Calculated properties

At the revTPSS level, In4YSc3N8 (P3m1) shows an enthalpy of formation of -0.75 eV/atom.
According to RPBE, RuNiSi4 (R-3m) (at 9 GPa) has a near-Fermi-level density of states (DOS, window half-width ≈ 0.2 eV) of 0.327 states/eV per atom.